| crystal | space group | case | functional | result |
|---|---|---|---|---|
| orthorhombic In₄NP₃ | No. 25 | - | DFT-r2SCAN | reflectance at 589 nm 29.49 %; real part of the complex refractive index at 589 nm 3.284; optical constant k at λ = 589 nm 0.525; real part of the complex refractive index at 193 nm 1.741; optical constant k at λ = 193 nm 2.356 |
| rhombohedral FeTlO₃ | No. 148 | - | DFT-r2SCAN | reflectance at 589 nm 40.30 %; real part of the complex refractive index at 589 nm 3.035; optical constant k at λ = 589 nm 2.013; real part of the complex refractive index at 193 nm 1.358 |
| Hf3InN | Pm-3m | - | DFT-r2SCAN | reflectance at 589 nm 39.38 %; real part of the complex refractive index at 589 nm 3.516; optical constant k at λ = 589 nm 1.675; real part of the complex refractive index at 193 nm 1.718; optical constant k at λ = 193 nm 1.845 |
| RbCuGaF6 | P312 | - | DFT-r2SCAN | reflectance at 589 nm 3.259 %; real part of the complex refractive index at 589 nm 1.440; optical constant k at λ = 589 nm 0.016; real part of the complex refractive index at 193 nm 1.441; optical constant k at λ = 193 nm 0.015 |
| orthorhombic HNiSe₂ | No. 31 | lattice parameters set to HNiS₂ values | rev-vdW-DF2 | reflectance at 589 nm 53.79 %; real part of the complex refractive index at 589 nm 2.145; optical constant k at λ = 589 nm 2.946; real part of the complex refractive index at 193 nm 1.603; optical constant k at λ = 193 nm 1.093 |
| trigonal ordered ZrS₀.₅Se₁.₂₅Te₀.₂₅ | No. 156 | - | optPBE-vdW | reflectance at 589 nm 44.99 %; real part of the complex refractive index at 589 nm 2.949; optical constant k at λ = 589 nm 2.419; real part of the complex refractive index at 193 nm 1.423; optical constant k at λ = 193 nm 1.798 |
| Ga6P2NSb3 | P3m1 | - | DFT-r2SCAN | reflectance at 589 nm 32.75 %; real part of the complex refractive index at 589 nm 3.638; optical constant k at λ = 589 nm 0.361; real part of the complex refractive index at 193 nm 1.286; optical constant k at λ = 193 nm 2.586 |
| cubic LaAgZn₂ | No. 225 | - | DFT-PBEsol | reflectance at 589 nm 63.65 %; real part of the complex refractive index at 589 nm 2.361; optical constant k at λ = 589 nm 3.833; real part of the complex refractive index at 193 nm 1.296; optical constant k at λ = 193 nm 2.168 |
| tetragonal Pt₄NiCu₅ | No. 123 | -1% (001) biaxial strain | DFT-PBEsol | reflectance at 589 nm 64.69 %; real part of the complex refractive index at 589 nm 2.181; optical constant k at λ = 589 nm 3.819; real part of the complex refractive index at 193 nm 1.389; optical constant k at λ = 193 nm 1.658 |
| GaB3NP3 | Pm | - | DFT-r2SCAN | reflectance at 589 nm 26.47 %; real part of the complex refractive index at 589 nm 3.114; optical constant k at λ = 589 nm 0.132; real part of the complex refractive index at 193 nm 3.039; optical constant k at λ = 193 nm 3.035 |
| H4CrO2I2 | Pmna | at 2.5 GPa | rev-vdW-DF2 | reflectance at 589 nm 14.33 %; real part of the complex refractive index at 589 nm 2.209; optical constant k at λ = 589 nm 0.129; real part of the complex refractive index at 193 nm 2.196; optical constant k at λ = 193 nm 0.972 |
| rhombohedral PdCo₃GeSi₃ | No. 146 | at 20 gigapascals | DFT-PBEsol | reflectance at 589 nm 46.95 %; real part of the complex refractive index at 589 nm 3.905; optical constant k at λ = 589 nm 2.320; real part of the complex refractive index at 193 nm 2.397; optical constant k at λ = 193 nm 2.623 |